* cubic Cu (#225), Co-S complex formed by replacing two Cu atoms with one Co and one S, cell with 108 lattice sites, actual separation 3.59 Å, nominal site separation 3.57 Å, 4 mutual host neighbours: PBEsol on rescaled r2SCAN geometries (remark: the same calculation in r2SCAN missed its lab check on indium's pairs in Cu and Ag) binding energy (positive for attraction) -0.045 eV
* cubic Mo (#229), substitutional Cu-Cu pair on Mo sites, cell with 108 lattice sites, actual separation 3.24 Å, nominal site separation 3.15 Å, 4 mutual host neighbours: RPBE on rescaled r2SCAN geometries (remark: the same calculation in r2SCAN missed its lab check on indium's pairs in Cu and Ag) binding energy (positive for attraction) -0.031 eV
* hexagonal Ru (#194), pair of substitutional silicon (replacing ruthenium) and interstitial nitrogen atoms, 96-site cell, d_pair = 4.50 Å, 1 host neighbor in common, CN(N–Ru) = 6: PBEsol on rescaled r2SCAN geometries (remark: not checked against measurements; the interaction reaches far, so further shells and periodic images may matter) binding energy (positive for attraction) 0.099 eV
* Ir (Fm-3m), Mn-C pair (Mn on Ir's site and interstitial C), 108-site supercell, 2.05 Å apart, sharing 4 host neighbours, C beside 5 Ir: r2SCAN (remark: not checked against measurements; the functionals find different magnetic states) binding energy (positive for attraction) 0.311 eV
* NiSi (Pnma), C-H pair (C off-centre on a vacant Ni site and interstitial H), MnP type structure, 96-site supercell, 2.28 Å apart, sharing no host neighbours, C beside 4 Si and 1 Ni, H beside 2 Ni and 1 Si: PBEsol on rescaled r2SCAN geometries (remark: not checked against measurements; may include binding to the vacancy beside C; the interaction reaches far, so further shells and periodic images may matter) binding energy (positive for attraction) 0.253 eV
* Al (Fm-3m), Ti-F pair (Ti on Al's site and F off-centre on a vacant Al site), 108-site supercell, 2.12 Å apart, on lattice sites 2.82 Å apart, sharing 2 host neighbours, F beside 2 Al: RPBE on rescaled r2SCAN geometries (remark: the same calculation in r2SCAN missed its lab check on indium's pairs in Cu and Ag; may include binding to the vacancy beside F; the interaction reaches far, so further shells and periodic images may matter) binding energy (positive for attraction) -0.154 eV
* tetragonal CuAl2 (#140), pair of substitutional manganese (replacing copper) and interstitial fluorine atoms, θ-phase supercell with 96 lattice sites: PBEsol on rescaled r2SCAN geometries (remark: not checked against measurements; the functionals find different magnetic states) Eb of the most stable configuration found (Eb > 0 for attraction) 0.002 eV
* cubic Rh (#225), pair of substitutional copper (replacing rhodium) and interstitial oxygen atoms, 108-atom host supercell, defects separated by 1.84 Å, no host atom adjacent to both, 3 rhodium atoms next to the oxygen: r2SCAN (remark: not checked against measurements) binding energy (positive for attraction) 0.344 eV